Calculated properties

Within r2SCAN+rVV10, a slab model of the tetragonal Hf0.5Zr0.5O2 (101) surface (P42/nmc, free-standing, 5 cation layers) (indexed using lattice parameters 3.6, 3.6 and 5.2 Å, alternating planes of hafnium and zirconium, uptake of 3 H2O per 45 Å² cell on each face) (remark: not checked against measurements; it may have no barrier to the lower form; only metastable) is found to have a surface stress σs parallel to the 7.16 Å side of the cell (+ tensile, − compressive) of 0.11 N/m, a tension-positive surface stress at right angles to the cell's 7.16 Å side of 2.28 N/m and an unsigned shear surface stress along the cell's 7.16 Å side of 0.20 N/m.